First-principles data

regular Ga-O bond in the near-interface region of Al₂O₃ on the (0001) surface of GaN, 0.1 Å into the amorphous Al2O3 from interface 1, the Ga face, (0001), of GaN against Al2O3, total charge 0, reaction: among the atoms of Ga-O + HF, a step that breaks Ga-O, Al-F, O-H and Al-F and forms Ga-F, O-H, O-Al and O-Al
functional: r2SCAN+rVV10
remark: one path at one site in one model; a more direct path may be much lower; not checked against measurements
energy of the transition state relative to the neutral site alone and HF in the gas: 0.72 eV